Q: What does r2SCAN+U give for trigonal UInRbCl6 (P-31c)?
A: The energy above hull is 73 meV/atom and the density is 3.24 g/cm³.

Q: What does r2SCAN give for orthorhombic Ta2TiB4 (Immm)?
A: The reflectance (450 nm) is 46 %, the reflectance (550 nm) is 51 %, the reflectance (633 nm) is 52 % and the reflectance (650 nm) is 53 %.

Q: What does r2SCAN give for tetragonal MoV2Ge (P42/mmc)?
A: The field gradient Vzz (V) is -1.16 ×10²¹ V/m², the field gradient's asymmetry (V) is 0.31, the quadrupole coupling size (V) is 1.46 MHz, the highest NQR line (V) is 0.309 MHz, the field gradient Vzz (Mo) is 4.51 ×10²¹ V/m² and the field gradient's asymmetry (Mo) is 0.00.

Q: What does r2SCAN give for tetragonal BiCo2Ho5 (I4/mcm)?
A: The net moment without 4f moments is 0.00 μB per formula unit.

Task: estimate the r2SCAN result for monoclinic Zn2Pt4Zr3 (C2/m).
Answer: states at the Fermi level 0.58 per eV per atom

Q: What does r2SCAN give for orthorhombic Ir4HfScSi2 (Amm2)?
A: The electrons per atom (filled shells, Sc 3d) is 1.9, the band centre from the Fermi level (filled shells, Sc 3d) is -2.33 eV, the electrons per atom (filled shells, Hf 5d) is 3.1, the band centre from the Fermi level (filled shells, Hf 5d) is -2.95 eV, the electrons per atom (filled shells, Ir 5d) is 8.0 and the band centre from the Fermi level (filled shells, Ir 5d) is -3.19 eV.

Task: estimate the r2SCAN result for Nb6MoRh (I4/mmm).
Answer: mean Bader basin volume (Nb) 16.4 Å³, mean Bader basin volume (Mo) 18.5 Å³ and mean Bader basin volume (Rh) 20.1 Å³

Task: estimate the r2SCAN result for monoclinic Cu2Pt3Sc2 (C2/m).
Answer: elastic constant (C11) 195 GPa, elastic constant (C12) 130 GPa, elastic constant (C13) 92.5 GPa, elastic constant (C22) 224 GPa, elastic constant (C23) 93.8 GPa and elastic constant (C33) 233 GPa

Task: estimate the r2SCAN+rVV10 result for rhombohedral LaHBrCl (R3m).
Answer: energy above hull 0.0 meV/atom, cohesive energy 4.34 eV/atom and density 4.42 g/cm³

Task: estimate the r2SCAN result for rhombohedral ordered Cs0.375Rb0.5K0.125F (R-3m).
Answer: quadrupole coupling size (K) 1.15 MHz and highest NQR line (K) 0.577 MHz

Q: What does r2SCAN shifted to the HSE06 gap give for Na2RuF6 (P42/mnm)?
A: The refractive index at 589 nm (across c) is 1.53 and the refractive index at 589 nm (along c) is 1.55.

Q: What does r2SCAN+rVV10 give for orthorhombic InLiFr2Sb2 (Ibam)?
A: The volume is 37 Å³/atom.